amorphous TiO2 with 4.1 OH/nm², reaction O-H* + RuO4 → O-RuO3(OH)*, 10 Pa gas pressure, 1.46 nm² cell
functional: transition-state theory on rev-vdW-DF2//r²SCAN+rVV10
remark: this method missed its lab check on sticking probabilities; one patch of a glass that a learned potential made; the product can fall back, so it assumes a further step that takes 1 s
log10 of the net rate per site in s⁻¹ at 150 °C, for this reaction in the absence of competing ones: -18.0
log10 of the net rate per site in s⁻¹ at 250 °C, for this reaction in the absence of competing ones: -17.2
log10 of the net rate per site in s⁻¹ at 350 °C, for this reaction in the absence of competing ones: -16.6
log10 of the net rate per site in s⁻¹ at 450 °C, for this reaction in the absence of competing ones: -16.2

Ru(0001) (clean surface), reaction Hf(MeCp)2Me(OMe) → Hf(MeCp)2(OMe)* + Me* (Hf(MeCp)2Me(OMe) = methoxo(methyl)bis(methylcyclopentadienyl)hafnium) at a full inhibitor layer of acetylacetone (enol) (bound by Hacac → C5H7O2* + ½ H2; 2.5 per nm²), 10 Pa gas pressure, 1.57 nm² cell
functional: transition-state theory on rev-vdW-DF2//r²SCAN+rVV10
remark: not checked against measurements; from a constrained structure, not a true saddle; the product can fall back, so it assumes a further step that takes 1 s; with estimated vibrations
log10 of the net rate per site in s⁻¹ at 150 °C, for this reaction in the absence of competing ones: -11.3
log10 of the net rate per site in s⁻¹ at 250 °C, for this reaction in the absence of competing ones: -12.6
log10 of the net rate per site in s⁻¹ at 350 °C, for this reaction in the absence of competing ones: -13.4

amorphous Al2O3 with 7.2 OH per nm², reaction C6H13S* + H* → HexSH at a full inhibitor layer of hexanethiol (bound by HexSH + OH* → C6H13S* + H2O; 4.5 per nm²), 1.11 nm² cell
functional: transition-state theory on optB88-vdW//r²SCAN+rVV10
remark: r2SCAN+rVV10 missed its lab check on layers' densities and losses; one patch of a glass that a learned potential made; the slab has a lower form
log10 of the net rate per site in s⁻¹ at 150 °C, for this reaction in the absence of competing ones: -4.6
log10 of the net rate per site in s⁻¹ at 250 °C, for this reaction in the absence of competing ones: 0.1
log10 of the net rate per site in s⁻¹ at 350 °C, for this reaction in the absence of competing ones: 3.3
log10 of the net rate per site in s⁻¹ at 450 °C, for this reaction in the absence of competing ones: 5.5

amorphous Si3N4 with 4.3 NH2 and 4.3 NH per nm², reaction [C4H10O3Si]H* + Ru(EtCp)2 → [C4H10O3Si]Ru(EtCp)* + EtCpH (Ru(EtCp)2 = bis(ethylcyclopentadienyl)ruthenium) at a full inhibitor layer of butyltrihydroxysilane (bound by Si(nBu)(OH)3 + NH2* → SiC4H11O3* + NH3; 3.4 per nm²), 1.16 nm² cell, gas at 10 Pa
functional: transition-state theory on r²SCAN+rVV10
remark: not checked against measurements; its edge-sharing tetrahedra may be unusually reactive; one patch of a glass that a learned potential made; the slab has a lower form; with estimated vibrations
log10 of the net rate per site in s⁻¹ at 150 °C, for this reaction in the absence of competing ones: -26.6
log10 of the net rate per site in s⁻¹ at 250 °C, for this reaction in the absence of competing ones: -21.8
log10 of the net rate per site in s⁻¹ at 350 °C, for this reaction in the absence of competing ones: -18.5

dehydrated surface of amorphous SiO2 bearing strained, exposed Si centers and 1.4 free OH groups per square nanometer, reaction MoCl5 → MoCl4* + Cl* at a full inhibitor layer of (dimethylamino)trimethylsilane (bound by SiMe3(NMe2) → SiC3H9* + C2H6N*; 0.7 per nm²), 10 Pa gas pressure, 1.45 nm² cell
functional: transition-state theory on rev-vdW-DF2//r²SCAN+rVV10
remark: not checked against measurements; one patch of a glass that a learned potential made; the product can fall back, so it assumes a further step that takes 1 s; the slab has a lower form; with estimated vibrations
log10 of the net rate per site in s⁻¹ at 250 °C, for this reaction in the absence of competing ones: -4.6
log10 of the net rate per site in s⁻¹ at 400 °C, for this reaction in the absence of competing ones: -6.4
log10 of the net rate per site in s⁻¹ at 550 °C, for this reaction in the absence of competing ones: -7.7

amorphous HfO2 with 6.7 OH per nm², reaction MoCl5 → MoCl4* + Cl* at a full inhibitor layer of aniline (bound by aniline + OH* → C6H6N* + H2O; 4.2 per nm²), less one molecule per cell,, 1.19 nm² cell, gas at 10 Pa
functional: transition-state theory on rev-vdW-DF2//r²SCAN+rVV10
remark: not checked against measurements; from a constrained structure, not a true saddle; in the adsorbed product the ligand only bridges to the surface; one patch of a glass that a learned potential made; the product can fall back, so it assumes a further step that takes 1 s; with estimated vibrations
log10 of the net rate per site in s⁻¹ at 250 °C, for this reaction in the absence of competing ones: -6.6
log10 of the net rate per site in s⁻¹ at 400 °C, for this reaction in the absence of competing ones: -8.2
log10 of the net rate per site in s⁻¹ at 550 °C, for this reaction in the absence of competing ones: -9.2

amorphous Ta2O5 with 4.7 OH/nm², reaction O-H* + MoO2Cl2 → O-MoOCl2(OH)* at a full inhibitor layer of butylphosphonic acid (bound by BuPO3H2 + OH* → PC4H10O3* + H2O; 4.7 per nm²), less one molecule per cell,, 10 Pa gas pressure, 1.27 nm² cell
functional: transition-state theory on HSE06-D3(BJ)//r²SCAN+rVV10
remark: not checked against measurements; a surface atom is drawn up, over an unknown barrier; an unconfirmed saddle; one patch of a glass that a learned potential made; the product can fall back, so it assumes a further step that takes 1 s; the reference layer relaxed to a lower form; the slab has a lower form; with estimated vibrations
log10 of the net rate per site in s⁻¹ at 250 °C, for this reaction in the absence of competing ones: -13.2
log10 of the net rate per site in s⁻¹ at 400 °C, for this reaction in the absence of competing ones: -13.4
log10 of the net rate per site in s⁻¹ at 550 °C, for this reaction in the absence of competing ones: -13.4

Mo(110) (clean surface), reaction aniline → C6H6N* + H* (by C-H scission), 10 Pa gas pressure, 1.12 nm² cell
functional: transition-state theory on r²SCAN+rVV10
remark: this method missed its lab check on sticking probabilities; assumes that the H is carried off; with estimated vibrations
log10 of the net rate per site in s⁻¹ at 150 °C, for this reaction in the absence of competing ones: 3.7
log10 of the net rate per site in s⁻¹ at 250 °C, for this reaction in the absence of competing ones: 4.4
log10 of the net rate per site in s⁻¹ at 350 °C, for this reaction in the absence of competing ones: 4.3
log10 of the net rate per site in s⁻¹ at 450 °C, for this reaction in the absence of competing ones: 4.3

clean TiN(100) surface, reaction [C2H3O2]* + Ru(dmbd)(CO)3 → [C2H3O2]Ru(dmbd)(CO)2* + CO (Ru(dmbd)(CO)3 = tricarbonyl(2,3-dimethylbutadiene)ruthenium) at a full inhibitor layer of acetic acid (bound by AcOH → C2H3O2* + ½ H2; 5.6 per nm²), 10 Pa gas pressure, 1.78 nm² cell
functional: transition-state theory on r²SCAN+rVV10
remark: not checked against measurements; from a constrained structure, not a true saddle; its electronic state is in doubt; the final products' energy is unknown; with estimated vibrations
log10 of the net rate per site in s⁻¹ at 150 °C, for this reaction in the absence of competing ones: -48.6
log10 of the net rate per site in s⁻¹ at 250 °C, for this reaction in the absence of competing ones: -40.0
log10 of the net rate per site in s⁻¹ at 350 °C, for this reaction in the absence of competing ones: -34.1

bare W(110), reaction HfCp(NMe2)3 → C11H22HfN3* + H* (by C-H scission; HfCp(NMe2)3 = (cyclopentadienyl)tris(dimethylamido)hafnium) at a full inhibitor layer of ethanol (bound by EtOH → C2H5O* + ½ H2; 6.7 per nm²), 1.48 nm² cell, gas at 10 Pa
functional: transition-state theory on r²SCAN+rVV10
remark: not checked against measurements; a product has no bond to the surface, and might desorb; an unconfirmed saddle; assumes that the H is carried off; with estimated vibrations
log10 of the net rate per site in s⁻¹ at 150 °C, for this reaction in the absence of competing ones: -26.4
log10 of the net rate per site in s⁻¹ at 250 °C, for this reaction in the absence of competing ones: -22.7
log10 of the net rate per site in s⁻¹ at 350 °C, for this reaction in the absence of competing ones: -20.2

Cu(111) (clean surface), reaction Hf(NMe2)4 → C8H23HfN4* + H* (by C-H scission; Hf(NMe2)4 = tetrakis(dimethylamido)hafnium) at a full inhibitor layer of 1,3-dimethylimidazol-2-ylidene (bound by IMe → C5H7N2* + ½ H2; 3.4 per nm²), 10 Pa gas pressure, 1.48 nm² cell
functional: transition-state theory on optB88-vdW//r²SCAN+rVV10
remark: not checked against measurements; a product has no bond to the surface, and might desorb; assumes that the H is carried off; its electronic state is in doubt; the inhibitors move aside, over an unknown barrier; with estimated vibrations
log10 of the net rate per site in s⁻¹ at 150 °C, for this reaction in the absence of competing ones: -18.9
log10 of the net rate per site in s⁻¹ at 250 °C, for this reaction in the absence of competing ones: -16.3
log10 of the net rate per site in s⁻¹ at 350 °C, for this reaction in the absence of competing ones: -14.6